Relaxed structures from a DFT study of the reaction Si-H* + AlMe3 → Si-AlMe2* + CH4 (ligand exchange on a hydrogen-ended surface) on 4H-SiC(0001), with one H on each top Si atom

They can include metastable forms, forms that only their symmetry keeps from distorting, and reference structures, such as a clean host or a free molecule. Many lattices were held, and may come from another functional. Learned potentials proposed many of the starting structures, and made any amorphous part.

A slab (1 Al, 51 C, 33 H and 48 Si atoms), relaxed in r2SCAN+rVV10 with the first 36 atoms held:
133
Lattice="10.6518 0 0 -5.3259 9.2248 0 0 0 27.5" pbc="T T F"
H 0 0 6
H 5.326 0 6
H 2.663 1.537 6
H 7.989 1.537 6
H 0 3.075 6
H 5.326 3.075 6
H -2.663 4.612 6
H 2.663 4.612 6
H 0 6.15 6
H 5.326 6.15 6
H -2.663 7.687 6
H 2.663 7.687 6
C 0 0 7.098
C 5.326 0 7.098
C 2.663 1.537 7.098
C 7.989 1.537 7.098
C 0 3.075 7.098
C 5.326 3.075 7.098
C -2.663 4.612 7.098
C 2.663 4.612 7.098
C 0 6.15 7.098
C 5.326 6.15 7.098
C -2.663 7.687 7.098
C 2.663 7.687 7.098
Si 3.551 0 7.729
Si 8.877 0 7.729
Si 0.888 1.537 7.729
Si 6.214 1.537 7.729
Si -1.775 3.075 7.729
Si 3.551 3.075 7.729
Si 0.888 4.612 7.729
Si 6.213 4.612 7.729
Si -1.775 6.15 7.729
Si 3.551 6.15 7.729
Si -4.438 7.687 7.729
Si 0.888 7.687 7.729
C 3.551 0 9.615
C 8.877 0 9.615
C 0.887 1.538 9.615
C 6.214 1.538 9.615
C -1.775 3.075 9.615
C 3.551 3.075 9.615
C 0.888 4.612 9.615
C 6.214 4.613 9.615
C 3.551 6.15 9.615
C -1.775 6.15 9.615
C -4.438 7.688 9.615
C 0.888 7.687 9.615
Si 0 0 10.244
Si 5.326 0 10.243
Si 2.663 1.538 10.243
Si 7.989 1.538 10.243
Si 0 3.075 10.244
Si 5.326 3.075 10.243
Si -2.663 4.613 10.244
Si 2.663 4.612 10.244
Si 0 6.15 10.244
Si 5.326 6.15 10.243
Si -2.663 7.688 10.244
Si 2.663 7.687 10.244
C 0 0 12.126
C 5.326 0 12.124
C 2.663 1.538 12.125
C 7.99 1.538 12.125
C 0 3.075 12.127
C 5.326 3.075 12.126
C -2.663 4.613 12.126
C 2.663 4.613 12.126
C 0 6.15 12.125
C 5.326 6.15 12.126
C -2.663 7.688 12.126
C 2.663 7.687 12.126
Si 1.775 0.002 12.761
Si 7.101 0.001 12.759
Si -0.887 1.538 12.762
Si 4.438 1.537 12.759
Si 1.776 3.076 12.761
Si 7.102 3.075 12.76
Si -0.888 4.613 12.762
Si 4.438 4.613 12.76
Si 1.774 6.15 12.76
Si -3.55 6.15 12.76
Si -0.887 7.688 12.759
Si 4.438 7.688 12.76
C 7.1 0.002 14.649
C 4.437 1.536 14.647
C 7.103 3.075 14.649
C 1.774 6.149 14.65
C -0.886 7.688 14.649
C 1.775 0.002 14.65
C -0.887 1.537 14.654
C 1.776 3.076 14.654
C -0.889 4.613 14.655
C 4.439 4.613 14.656
C -3.551 6.151 14.655
C 4.438 7.688 14.656
Si 0.002 0.001 15.273
Si 5.325 0.001 15.269
Si 2.664 1.538 15.271
Si 7.988 1.537 15.271
Si 0 3.076 15.271
Si 5.328 3.07 15.267
Si 2.661 4.614 15.272
Si 7.988 4.61 15.272
Si -0.001 6.151 15.271
Si 5.326 6.151 15.253
Si -2.66 7.692 15.269
Si 2.657 7.688 15.269
H 5.325 0.003 16.758
H 2.667 1.539 16.761
H 7.985 1.538 16.76
H 0.002 3.077 16.761
H 5.331 3.058 16.75
H 2.663 4.62 16.762
H 7.981 4.61 16.762
H 0.001 6.154 16.761
H 5.326 6.152 16.763
H -2.655 7.695 16.753
H 2.651 7.688 16.754
H -5.32 9.219 16.763
H 4.267 3.802 18.777
H -2.745 6.402 18.849
H 3.81 8.258 18.842
H 6.024 3.654 18.947
H 2.807 6.81 19.026
H -3.49 8.003 18.983
Al 5.328 6.157 19.121
C 5.146 4.215 19.281
C -3.553 6.966 19.326
C 3.743 7.284 19.336
H 5.019 3.986 20.35
H -3.322 6.981 20.401
H 3.642 7.496 20.411

A slab (1 Al, 51 C, 33 H and 48 Si atoms), relaxed in r2SCAN+rVV10 with the first 36 atoms held:
133
Lattice="10.6518 0 0 -5.3259 9.2248 0 0 0 27.5" pbc="T T F"
H 0 0 6
H 5.326 0 6
H 2.663 1.537 6
H 7.989 1.537 6
H 0 3.075 6
H 5.326 3.075 6
H -2.663 4.612 6
H 2.663 4.612 6
H 0 6.15 6
H 5.326 6.15 6
H -2.663 7.687 6
H 2.663 7.687 6
C 0 0 7.098
C 5.326 0 7.098
C 2.663 1.537 7.098
C 7.989 1.537 7.098
C 0 3.075 7.098
C 5.326 3.075 7.098
C -2.663 4.612 7.098
C 2.663 4.612 7.098
C 0 6.15 7.098
C 5.326 6.15 7.098
C -2.663 7.687 7.098
C 2.663 7.687 7.098
Si 3.551 0 7.729
Si 8.877 0 7.729
Si 0.888 1.537 7.729
Si 6.214 1.537 7.729
Si -1.775 3.075 7.729
Si 3.551 3.075 7.729
Si 0.888 4.612 7.729
Si 6.213 4.612 7.729
Si -1.775 6.15 7.729
Si 3.551 6.15 7.729
Si -4.438 7.687 7.729
Si 0.888 7.687 7.729
C 3.55 0 9.615
C 8.877 0 9.615
C 0.887 1.537 9.615
C 6.214 1.538 9.615
C -1.775 3.076 9.615
C 3.551 3.075 9.615
C 0.888 4.612 9.616
C 6.214 4.613 9.615
C -1.775 6.15 9.615
C 3.551 6.15 9.615
C -4.438 7.687 9.615
C 0.888 7.687 9.615
Si 0 -0.001 10.244
Si 5.326 0 10.242
Si 2.663 1.537 10.242
Si 7.99 1.538 10.242
Si 0 3.075 10.243
Si 5.326 3.076 10.244
Si -2.664 4.613 10.245
Si 2.664 4.613 10.245
Si 0 6.15 10.243
Si 5.326 6.15 10.245
Si -2.664 7.687 10.244
Si 2.663 7.687 10.243
C 5.325 0.001 12.123
C 2.663 1.538 12.124
C 7.99 1.538 12.124
C -0.001 3.074 12.126
C 5.325 3.077 12.126
C -2.664 4.613 12.127
C 2.664 4.613 12.127
C 0 6.149 12.125
C 5.327 6.15 12.126
C -2.664 7.687 12.127
C 2.663 7.686 12.126
C 5.325 9.224 12.127
Si 1.775 0 12.757
Si 7.101 0.001 12.755
Si -0.887 1.536 12.761
Si 4.438 1.538 12.757
Si 1.776 3.075 12.757
Si 7.101 3.075 12.756
Si -0.888 4.612 12.758
Si 4.441 4.619 12.767
Si 1.775 6.149 12.759
Si 7.097 6.15 12.769
Si -0.887 7.687 12.757
Si 4.44 7.682 12.764
C 1.774 0 14.649
C 7.099 0.004 14.643
C 4.437 1.537 14.65
C 1.774 3.073 14.647
C 7.101 3.074 14.647
C -0.884 7.688 14.647
C -0.888 1.537 14.659
C -0.886 4.612 14.651
C 4.44 4.617 14.659
C 1.776 6.149 14.653
C -3.55 6.15 14.661
C 4.437 7.685 14.652
Si 5.327 0.001 15.263
Si 2.662 1.537 15.265
Si 7.985 1.538 15.266
Si 0.002 3.076 15.268
Si 5.324 3.078 15.257
Si -2.662 4.611 15.26
Si 2.665 4.608 15.261
Si 0 6.15 15.267
Si -2.659 7.688 15.26
Si 2.661 7.693 15.257
Si 5.324 9.216 15.257
Si 5.328 6.153 15.367
H 5.33 3.082 16.749
H 7.992 4.58 16.75
H -2.648 7.717 16.748
H 2.643 7.716 16.743
H 5.329 0.002 16.754
H 2.661 1.538 16.757
H 7.977 1.537 16.758
H 0.008 3.079 16.76
H 2.656 4.586 16.751
H -0.003 6.151 16.759
H 5.332 9.187 16.759
Al 5.34 6.303 17.904
H -2.757 6.048 18.507
H 2.81 6.049 18.565
C -3.672 6.431 18.961
C 3.706 6.533 18.956
H 3.478 7.604 19.03
H 6.267 3.476 19.094
H 4.487 3.685 19.121
H -3.494 7.49 19.196
H 5.201 2.073 19.319
C 5.332 3.133 19.538
H 6.829 5.922 19.92
H 3.876 6.175 19.978
H 5.364 3.289 20.616

A slab (1 Al, 51 C, 33 H and 48 Si atoms), relaxed in r2SCAN+rVV10 with the first 36 atoms held:
133
Lattice="10.6518 0 0 -5.3259 9.2248 0 0 0 27.5" pbc="T T F"
H 0 0 6
H 5.326 0 6
H 2.663 1.537 6
H 7.989 1.537 6
H 0 3.075 6
H 5.326 3.075 6
H -2.663 4.612 6
H 2.663 4.612 6
H 0 6.15 6
H 5.326 6.15 6
H -2.663 7.687 6
H 2.663 7.687 6
C 0 0 7.098
C 5.326 0 7.098
C 2.663 1.537 7.098
C 7.989 1.537 7.098
C 0 3.075 7.098
C 5.326 3.075 7.098
C -2.663 4.612 7.098
C 2.663 4.612 7.098
C 0 6.15 7.098
C 5.326 6.15 7.098
C -2.663 7.687 7.098
C 2.663 7.687 7.098
Si 3.551 0 7.729
Si 8.877 0 7.729
Si 0.888 1.537 7.729
Si 6.214 1.537 7.729
Si -1.775 3.075 7.729
Si 3.551 3.075 7.729
Si 0.888 4.612 7.729
Si 6.213 4.612 7.729
Si -1.775 6.15 7.729
Si 3.551 6.15 7.729
Si -4.438 7.687 7.729
Si 0.888 7.687 7.729
C 3.551 0 9.615
C 8.877 0 9.615
C 0.888 1.538 9.615
C 6.213 1.538 9.615
C -1.776 3.075 9.615
C 3.551 3.075 9.615
C 0.888 4.613 9.615
C 6.214 4.613 9.615
C -1.775 6.15 9.615
C 3.551 6.15 9.615
C -4.438 7.687 9.615
C 0.888 7.688 9.615
Si 0 0 10.244
Si 5.326 0 10.245
Si 2.663 1.538 10.244
Si 7.989 1.537 10.243
Si 0 3.075 10.243
Si 5.326 3.075 10.243
Si -2.663 4.613 10.244
Si 2.663 4.612 10.244
Si 0 6.15 10.244
Si 5.326 6.15 10.244
Si -2.662 7.687 10.244
Si 2.664 7.688 10.244
C 0 0 12.127
C 5.326 0 12.127
C 2.664 1.537 12.125
C 7.989 1.537 12.125
C 0 3.075 12.125
C 5.326 3.075 12.126
C -2.663 4.613 12.127
C 2.663 4.613 12.127
C 0 6.151 12.126
C 5.326 6.15 12.127
C -2.663 7.687 12.127
C 2.663 7.687 12.127
Si 1.776 0.001 12.761
Si 7.101 0 12.762
Si -0.888 1.538 12.76
Si 4.438 1.538 12.762
Si 1.775 3.075 12.76
Si 7.101 3.074 12.76
Si -0.887 4.613 12.76
Si 4.438 4.612 12.761
Si -3.55 6.15 12.762
Si 1.775 6.15 12.761
Si -0.888 7.688 12.762
Si 4.438 7.688 12.761
C -0.888 1.539 14.65
C 1.775 3.075 14.65
C 1.776 0.001 14.651
C 7.102 0 14.653
C 4.439 1.538 14.654
C 7.101 3.074 14.65
C -0.887 4.612 14.65
C 4.438 4.613 14.656
C -3.551 6.15 14.657
C 1.774 6.151 14.651
C -0.889 7.687 14.655
C 4.439 7.688 14.657
Si 0.002 0.004 15.271
Si 5.327 0 15.272
Si 2.663 1.539 15.271
Si 7.99 1.538 15.271
Si 0.001 3.075 15.271
Si 5.328 3.074 15.272
Si -2.661 4.609 15.271
Si 2.659 4.612 15.27
Si -0.001 6.149 15.272
Si 5.326 6.15 15.257
Si -2.664 7.691 15.273
Si 2.661 7.686 15.272
H 0.004 0.008 16.757
H 5.329 0 16.761
H 2.662 1.54 16.761
H 7.991 1.539 16.761
H 0.001 3.076 16.76
H 5.331 3.079 16.763
H -2.658 4.604 16.757
H 2.654 4.611 16.756
H 0.001 6.146 16.762
H 5.324 6.149 16.765
H -2.672 7.692 16.764
H 2.663 7.681 16.763
H 4.171 8.457 18.847
H 3.865 4.004 18.855
H -2.778 5.97 18.853
H 7.19 4.352 19.067
H 2.809 5.412 19.055
H -4.738 8.672 19.068
Al 5.304 6.144 19.213
C 3.753 4.96 19.376
C 7.105 5.397 19.381
C 5.049 8.078 19.379
H 3.632 4.713 20.441
H 7.385 5.426 20.445
H 4.882 8.304 20.442

A slab (1 Al, 51 C, 33 H and 48 Si atoms), relaxed in r2SCAN+rVV10 with the first 36 atoms held:
133
Lattice="10.6518 0 0 -5.3259 9.2248 0 0 0 27.5" pbc="T T F"
H 0 0 6
H 5.326 0 6
H 2.663 1.537 6
H 7.989 1.537 6
H 0 3.075 6
H 5.326 3.075 6
H -2.663 4.612 6
H 2.663 4.612 6
H 0 6.15 6
H 5.326 6.15 6
H -2.663 7.687 6
H 2.663 7.687 6
C 0 0 7.098
C 5.326 0 7.098
C 2.663 1.537 7.098
C 7.989 1.537 7.098
C 0 3.075 7.098
C 5.326 3.075 7.098
C -2.663 4.612 7.098
C 2.663 4.612 7.098
C 0 6.15 7.098
C 5.326 6.15 7.098
C -2.663 7.687 7.098
C 2.663 7.687 7.098
Si 3.551 0 7.729
Si 8.877 0 7.729
Si 0.888 1.537 7.729
Si 6.214 1.537 7.729
Si -1.775 3.075 7.729
Si 3.551 3.075 7.729
Si 0.888 4.612 7.729
Si 6.213 4.612 7.729
Si -1.775 6.15 7.729
Si 3.551 6.15 7.729
Si -4.438 7.687 7.729
Si 0.888 7.687 7.729
C 3.551 0 9.615
C 8.877 0 9.615
C 0.888 1.537 9.615
C 6.213 1.537 9.615
C -1.775 3.075 9.615
C 3.551 3.075 9.615
C 0.888 4.613 9.615
C 6.214 4.613 9.615
C -1.775 6.15 9.615
C 3.551 6.15 9.615
C -4.438 7.687 9.615
C 0.888 7.687 9.615
Si 0 0 10.244
Si 5.326 0 10.244
Si 2.663 1.537 10.243
Si 7.989 1.537 10.243
Si 0 3.075 10.243
Si 5.326 3.075 10.243
Si -2.663 4.613 10.244
Si 2.663 4.612 10.244
Si 5.326 6.15 10.244
Si 0 6.15 10.243
Si -2.663 7.687 10.244
Si 2.663 7.688 10.244
C 0 0 12.127
C 5.326 0 12.127
C 2.664 1.538 12.125
C 7.989 1.537 12.125
C 0.001 3.075 12.124
C 5.326 3.075 12.126
C -2.663 4.613 12.126
C 2.664 4.612 12.127
C 0 6.15 12.125
C 5.326 6.15 12.127
C -2.663 7.687 12.126
C 2.663 7.687 12.127
Si 1.776 0.001 12.76
Si 7.101 0 12.761
Si -0.888 1.538 12.759
Si 4.438 1.538 12.761
Si 1.775 3.075 12.76
Si 7.102 3.074 12.759
Si -0.887 4.612 12.76
Si 4.439 4.612 12.761
Si 1.775 6.15 12.761
Si -3.55 6.15 12.76
Si -0.887 7.687 12.762
Si 4.438 7.688 12.761
C 1.776 0.001 14.65
C -0.888 1.538 14.649
C 1.775 3.075 14.65
C 7.102 3.073 14.648
C -0.887 4.612 14.649
C 7.102 0 14.653
C 4.439 1.538 14.653
C 4.439 4.612 14.656
C -3.55 6.15 14.655
C 1.774 6.15 14.651
C -0.888 7.687 14.654
C 4.439 7.687 14.657
Si 0.002 0.005 15.27
Si 5.326 0 15.271
Si 2.663 1.539 15.271
Si 7.99 1.538 15.27
Si 0 3.075 15.27
Si 5.329 3.073 15.271
Si -2.661 4.608 15.269
Si 2.66 4.612 15.271
Si -0.001 6.149 15.271
Si 5.327 6.149 15.257
Si -2.663 7.691 15.271
Si 2.66 7.686 15.272
H 0.005 0.01 16.756
H 5.327 0.002 16.761
H 2.662 1.539 16.76
H 7.991 1.54 16.76
H -0.001 3.075 16.759
H 5.336 3.076 16.761
H 2.656 4.612 16.758
H 7.992 4.602 16.754
H -0.001 6.147 16.761
H 5.33 6.146 16.765
H -2.671 7.694 16.761
H 2.659 7.681 16.761
H 4.079 3.895 18.842
H -2.687 6.061 18.782
H 4.146 8.347 18.812
H 7.392 4.425 19.141
H 2.953 5.23 19.127
H -4.786 8.662 19.096
Al 5.401 6.105 19.215
C 3.932 4.825 19.399
C 7.25 5.484 19.376
C 5.026 8.018 19.374
H -3.098 5.617 20.425
H 4.807 8.229 20.43
H 3.868 4.538 20.459

A slab (1 Al, 51 C, 33 H and 48 Si atoms), relaxed in r2SCAN+rVV10 with the first 36 atoms held:
133
Lattice="10.6518 0 0 -5.3259 9.2248 0 0 0 27.5" pbc="T T F"
H 0 0 6
H 5.326 0 6
H 2.663 1.537 6
H 7.989 1.537 6
H 0 3.075 6
H 5.326 3.075 6
H -2.663 4.612 6
H 2.663 4.612 6
H 0 6.15 6
H 5.326 6.15 6
H -2.663 7.687 6
H 2.663 7.687 6
C 0 0 7.098
C 5.326 0 7.098
C 2.663 1.537 7.098
C 7.989 1.537 7.098
C 0 3.075 7.098
C 5.326 3.075 7.098
C -2.663 4.612 7.098
C 2.663 4.612 7.098
C 0 6.15 7.098
C 5.326 6.15 7.098
C -2.663 7.687 7.098
C 2.663 7.687 7.098
Si 3.551 0 7.729
Si 8.876 0 7.729
Si 0.888 1.537 7.729
Si 6.214 1.537 7.729
Si -1.775 3.075 7.729
Si 3.551 3.075 7.729
Si 0.888 4.612 7.729
Si 6.214 4.612 7.729
Si -1.775 6.15 7.729
Si 3.551 6.15 7.729
Si -4.438 7.687 7.729
Si 0.888 7.687 7.729
C 3.551 0 9.615
C 8.877 0 9.615
C 0.888 1.537 9.615
C 6.214 1.538 9.615
C -1.775 3.075 9.615
C 3.551 3.075 9.615
C 0.888 4.612 9.615
C 6.214 4.613 9.615
C -1.775 6.15 9.615
C 3.551 6.15 9.616
C -4.438 7.687 9.615
C 0.888 7.687 9.615
Si 0 0 10.244
Si 5.326 0 10.243
Si 2.663 1.538 10.243
Si 7.99 1.538 10.243
Si 0 3.075 10.244
Si 5.327 3.075 10.243
Si -2.662 4.613 10.244
Si 2.664 4.612 10.244
Si 0.001 6.149 10.244
Si 5.327 6.15 10.243
Si -2.662 7.687 10.244
Si 2.663 7.687 10.244
C 0 0 12.126
C 5.326 0 12.123
C 2.663 1.538 12.125
C 7.99 1.538 12.125
C 0.001 3.075 12.126
C 5.327 3.075 12.126
C -2.662 4.613 12.126
C 2.664 4.612 12.126
C 0.001 6.15 12.125
C 5.326 6.15 12.126
C -2.662 7.688 12.126
C 2.663 7.687 12.126
Si 1.776 0.001 12.76
Si 7.101 0.001 12.759
Si -0.887 1.538 12.761
Si 4.438 1.536 12.759
Si 1.776 3.075 12.761
Si 7.102 3.075 12.76
Si -0.887 4.613 12.761
Si 4.439 4.612 12.759
Si 1.776 6.15 12.761
Si -3.55 6.15 12.76
Si -0.886 7.687 12.759
Si 4.439 7.688 12.76
C 7.101 0.002 14.648
C 4.438 1.536 14.648
C -0.885 7.687 14.649
C 1.776 0.001 14.651
C -0.887 1.538 14.652
C 1.777 3.076 14.652
C 7.102 3.075 14.651
C -0.887 4.613 14.653
C 4.44 4.612 14.654
C 1.776 6.15 14.652
C -3.55 6.151 14.654
C 4.439 7.687 14.654
Si 0.002 0.002 15.271
Si 5.327 0 15.27
Si 2.665 1.538 15.27
Si 7.989 1.538 15.27
Si 0.001 3.075 15.271
Si 5.327 3.07 15.268
Si -2.662 4.611 15.271
Si 2.663 4.613 15.271
Si 0 6.151 15.271
Si 5.327 6.15 15.253
Si -2.659 7.691 15.269
Si 2.66 7.69 15.269
H 5.328 0.001 16.759
H 2.666 1.537 16.76
H 7.987 1.537 16.76
H 0.001 3.076 16.761
H 5.323 3.064 16.753
H -2.663 4.617 16.761
H 2.668 4.61 16.761
H 0 6.152 16.761
H 5.327 6.15 16.761
H -2.653 7.692 16.753
H 2.656 7.697 16.754
H 5.324 9.221 16.761
H 6.578 3.878 18.793
H 2.782 6.213 18.766
H -3.961 8.335 18.808
H 4.848 3.589 19.029
H -2.845 6.979 19.032
H 3.392 7.848 19.065
Al 5.348 6.137 19.167
C 5.69 4.217 19.335
C 3.513 6.795 19.337
C -3.811 7.39 19.339
H 5.876 3.995 20.396
H 3.216 6.708 20.392
H -3.713 7.652 20.403

A slab (1 Al, 50 C, 29 H and 48 Si atoms), relaxed in r2SCAN+rVV10 with the first 36 atoms held:
128
Lattice="10.6518 0 0 -5.3259 9.2248 0 0 0 27.5" pbc="T T F"
H 0 0 6
H 5.326 0 6
H 2.663 1.537 6
H 7.989 1.537 6
H 0 3.075 6
H 5.326 3.075 6
H -2.663 4.612 6
H 2.663 4.612 6
H 0 6.15 6
H 5.326 6.15 6
H -2.663 7.687 6
H 2.663 7.687 6
C 0 0 7.098
C 5.326 0 7.098
C 2.663 1.537 7.098
C 7.989 1.537 7.098
C 0 3.075 7.098
C 5.326 3.075 7.098
C -2.663 4.612 7.098
C 2.663 4.612 7.098
C 0 6.15 7.098
C 5.326 6.15 7.098
C -2.663 7.687 7.098
C 2.663 7.687 7.098
Si 3.551 0 7.729
Si 8.877 0 7.729
Si 0.888 1.537 7.729
Si 6.214 1.537 7.729
Si -1.775 3.075 7.729
Si 3.551 3.075 7.729
Si 0.888 4.612 7.729
Si 6.213 4.612 7.729
Si -1.775 6.15 7.729
Si 3.551 6.15 7.729
Si -4.438 7.687 7.729
Si 0.888 7.687 7.729
C 3.551 0 9.615
C 8.877 0 9.615
C 0.888 1.538 9.615
C 6.214 1.538 9.615
C -1.776 3.076 9.615
C 3.551 3.075 9.615
C 0.888 4.613 9.615
C 6.214 4.613 9.615
C 3.551 6.15 9.615
C -1.775 6.15 9.615
C -4.438 7.687 9.615
C 0.888 7.687 9.615
Si 0.001 0 10.244
Si 5.326 0 10.243
Si 2.663 1.538 10.243
Si 7.989 1.537 10.243
Si 0 3.076 10.243
Si 5.326 3.076 10.244
Si -2.663 4.613 10.244
Si 2.664 4.613 10.245
Si 0 6.149 10.242
Si 5.326 6.15 10.245
Si -2.664 7.687 10.244
Si 2.664 7.687 10.244
C 5.327 0.001 12.125
C 2.664 1.538 12.125
C 7.989 1.537 12.125
C 0 3.076 12.125
C 5.326 3.077 12.127
C -2.664 4.614 12.127
C 2.664 4.614 12.127
C 0 6.15 12.125
C 5.326 6.15 12.126
C -2.664 7.688 12.126
C 2.664 7.687 12.127
C -5.325 9.224 12.127
Si 1.776 0 12.76
Si 7.102 -0.001 12.76
Si -0.887 1.538 12.757
Si 4.439 1.539 12.759
Si 1.776 3.075 12.758
Si 7.102 3.075 12.758
Si -0.889 4.614 12.76
Si 4.441 4.617 12.768
Si 1.776 6.151 12.758
Si 7.096 6.151 12.766
Si -0.887 7.688 12.756
Si 4.442 7.683 12.766
C -0.888 1.54 14.647
C 1.773 3.074 14.648
C 7.102 3.076 14.65
C 1.775 6.152 14.649
C -0.883 7.688 14.644
C 1.776 0.001 14.654
C 7.102 0.001 14.656
C 4.438 1.535 14.652
C -0.888 4.613 14.656
C 4.438 4.613 14.66
C -3.553 6.152 14.654
C 4.441 7.686 14.656
Si 10.648 0.001 15.261
Si 2.663 1.539 15.268
Si 7.991 1.54 15.267
Si 0.001 3.074 15.267
Si 5.325 3.075 15.262
Si 2.66 4.612 15.26
Si 7.983 4.618 15.259
Si 0.001 6.153 15.266
Si -2.657 7.686 15.26
Si 2.669 7.686 15.261
Si -0.001 9.223 15.269
Si 5.327 6.148 15.364
H 2.627 4.615 16.746
H -2.624 7.688 16.745
H 10.632 0.015 16.752
H 2.664 1.545 16.76
H 7.995 1.543 16.758
H 0.003 3.07 16.758
H 5.346 3.063 16.753
H 7.961 4.623 16.759
H 0.002 6.158 16.757
H 2.683 7.673 16.76
H -0.006 9.218 16.76
Al 5.334 6.134 17.898
H 4.003 3.952 18.511
H -4.021 8.333 18.522
C 4.232 4.919 18.962
C -4.201 7.346 18.953
H -3.214 6.885 19.101
H 3.269 5.403 19.174
H 4.712 4.743 19.932
H 6.015 7.477 19.95

A slab (1 Al, 50 C, 29 H and 48 Si atoms), relaxed in r2SCAN+rVV10 with the first 36 atoms held:
128
Lattice="10.6518 0 0 -5.3259 9.2248 0 0 0 27.5" pbc="T T F"
H 0 0 6
H 5.326 0 6
H 2.663 1.537 6
H 7.989 1.537 6
H 0 3.075 6
H 5.326 3.075 6
H -2.663 4.612 6
H 2.663 4.612 6
H 0 6.15 6
H 5.326 6.15 6
H -2.663 7.687 6
H 2.663 7.687 6
C 0 0 7.098
C 5.326 0 7.098
C 2.663 1.537 7.098
C 7.989 1.537 7.098
C 0 3.075 7.098
C 5.326 3.075 7.098
C -2.663 4.612 7.098
C 2.663 4.612 7.098
C 0 6.15 7.098
C 5.326 6.15 7.098
C -2.663 7.687 7.098
C 2.663 7.687 7.098
Si 3.551 0 7.729
Si 8.877 0 7.729
Si 0.888 1.537 7.729
Si 6.214 1.537 7.729
Si -1.775 3.075 7.729
Si 3.551 3.075 7.729
Si 0.888 4.612 7.729
Si 6.213 4.612 7.729
Si -1.775 6.15 7.729
Si 3.551 6.15 7.729
Si -4.438 7.687 7.729
Si 0.888 7.687 7.729
C 3.55 0 9.615
C 8.877 0 9.615
C 0.887 1.537 9.615
C 6.213 1.537 9.615
C -1.775 3.075 9.615
C 3.551 3.075 9.615
C 0.888 4.613 9.615
C 6.213 4.613 9.615
C -1.775 6.15 9.615
C 3.551 6.15 9.615
C -4.438 7.687 9.615
C 0.888 7.687 9.615
Si 0 -0.001 10.244
Si 5.326 -0.001 10.243
Si 2.663 1.538 10.242
Si 7.989 1.537 10.243
Si 0 3.075 10.242
Si 5.326 3.076 10.243
Si -2.664 4.613 10.244
Si 2.664 4.613 10.244
Si 0 6.15 10.243
Si 5.326 6.15 10.244
Si -2.663 7.687 10.244
Si 2.664 7.687 10.244
C 0.001 -0.001 12.127
C 2.663 1.539 12.124
C 7.989 1.537 12.125
C 0.001 3.075 12.125
C 5.327 3.076 12.126
C -2.664 4.613 12.127
C 2.665 4.613 12.126
C 0 6.151 12.125
C 5.325 6.151 12.125
C -2.664 7.687 12.126
C 2.664 7.687 12.127
C 0 9.224 12.125
Si 1.776 0 12.757
Si 7.101 0 12.759
Si -0.888 1.538 12.757
Si 4.438 1.537 12.756
Si 1.777 3.076 12.76
Si 7.101 3.075 12.76
Si -0.887 4.613 12.757
Si 4.442 4.617 12.765
Si 1.776 6.15 12.758
Si 7.096 6.15 12.765
Si -0.889 7.687 12.761
Si 4.441 7.684 12.768
C 1.777 0 14.648
C -0.888 1.541 14.648
C 4.437 1.533 14.644
C -0.885 4.613 14.646
C 1.776 6.149 14.65
C 7.1 0.002 14.651
C 1.776 3.075 14.657
C 7.101 3.075 14.654
C 4.441 4.613 14.653
C 7.098 6.149 14.654
C -0.888 7.686 14.657
C 4.438 7.688 14.659
Si 0 0.004 15.26
Si 5.325 0.001 15.268
Si 2.665 1.535 15.266
Si 7.99 1.538 15.268
Si -0.001 3.076 15.267
Si 5.32 3.071 15.26
Si -2.66 4.616 15.259
Si 2.671 4.614 15.259
Si 0.002 6.148 15.266
Si -2.668 7.683 15.261
Si 2.663 7.689 15.261
Si 5.324 6.151 15.36
H 0.022 0.029 16.747
H 5.303 3.045 16.746
H -2.638 4.624 16.749
H 5.325 0.007 16.759
H 2.67 1.532 16.757
H 7.994 1.536 16.76
H -0.006 3.078 16.758
H 2.687 4.632 16.759
H 0.004 6.143 16.758
H -2.69 7.676 16.76
H 2.64 7.675 16.752
Al 5.314 6.15 17.891
H 6.603 3.939 18.488
H 4.07 8.396 18.482
C 5.881 4.611 18.954
C 4.735 7.678 18.963
H 4.997 4.005 19.196
H 5.625 8.234 19.288
H 6.294 4.954 19.91
H 4.247 7.317 19.876
